DFT results

compound	symmetry	method	formation energy per atom [eV per atom]
C6H4O4N4	P-1	HSE06+D3	-0.54
L-SbOF	-	r2SCAN+D4	-1.90
AlTaO4	P21/c	r²SCAN	-3.14
actinium aluminum sulfide Ac$_3$AlS$_6$	Cmc2$_1$	r²SCAN	-2.25